First-principles data

HSE12s predicts that Na₆P₂SbSe₇ (Cm, #8) (middle pair) has a calculated largest energy gap near the Fermi level of 0.693 eV, a calculated energy separation between the highest filled and lowest empty states of 0.693 eV, a net spin magnetisation per cell of 2 μ_B and a highest spin magnetic moment among all atomic sites of 0.306 μ_B.
r2SCAN predicts that a hafnium-for-scandium substitution (Hf_Sc) in intermetallic ScAu₂AgGa₂ (P3̄m1, #164) (1 in 6) has a density of states within about 0.4 eV of the Fermi energy of 0.433 states/eV per atom.
HSE06 predicts that a selenium-for-sulfur substitution (Se_S) (site 1 of 2) in Zn₇S₂Te₅ (R3m, #160) (12.5% Se) has a calculated largest energy gap near the Fermi level of 1.285 eV and a calculated energy separation between the highest filled and lowest empty states of 1.285 eV.
r2SCAN gives SeO3 (R-3c) an a-axis length of 4.650 angstrom, a cell length c of 12.23 angstrom, a volumetric mass density of 5.521 g/cm^3, an average nearest-neighbor distance ⟨dNN⟩ of 1.813 angstrom and an average bond length from Se to its 6 closest atoms of 1.813 angstrom. In experiments on SeO3 (tetragonal, P-421c), the density is 3.44 g/cm³ (298 K).